Simulation summary

Compound	System	Method	Remark	Bader charge of Cu (ground state) [e]	Bader charge of Cu (with the core hole, counting its charge) [e]
clean Cu(111)	surface Cu atom (bonded to 9 Cu, and to Ge of the adsorbate; 0.1 Å below the adsorbate-free surface's top heavy atom) beside intact adsorbed GeF4, coverage 1.14 per nm²	r2SCAN on r2SCAN+rVV10 geometries	at best metastable, as a reacted form is lower	-0.09	0.42